Computed values

Calculations on tetragonal lithium iron phosphide LiFeP (100) [P4/nmm] (5.5 Å film) with rSCAN (remark: doubtful) yield a density of electronic states g(E) within roughly 0.2 eV on either side of the Fermi level of 0.725 states/eV per atom.